Simulation summary

crystal  space group  case  functional  remark  defect formation energy [eV]
Zr8C3N2  C2/m  neutral native C interstitial, relative to the pure elements, supercell of 26 atoms  DFT-HSE06  doubtful: it includes the strain energy of another functional's geometry  -2.2
Ba3Sr2Sb3  P63/mcm  neutral Sb vacancy defect, relative to the pure elements, supercell of 32 atoms  r²SCAN+D3(BJ)  -  3.8
Hf2VN3  P-3m1  neutral Hf-on-V antisite, 24-atom cell, from the pure elements  DFT-PBEsol  doubtful  -1.4
NbMoSn2S8  Pmm2  neutral S vacancy defect (next to 1 Nb and 2 Sn), relative to the pure elements, supercell of 24 atoms  LAK  doubtful: it includes the strain energy of another functional's geometry  -0.1